According to r2SCAN, interstitial C near the interface of SiO2 on the polar faces of 4H-SiC (1.0 Å into the amorphous SiO2 from interface 1, the Si face, (0001), of 4H-SiC against SiO2, bonded to 1 H + 1 O + 1 Si at charge +2, bonded to 1 O + 3 Si at charge -2) (remark: one site in one model; a metastable level in HSE06; the defect moves or rebonds away from this site; the same calculation in HSE06 missed its lab check) has a defect level (+2/+1) above EV of 4H-SiC of 0.11 eV.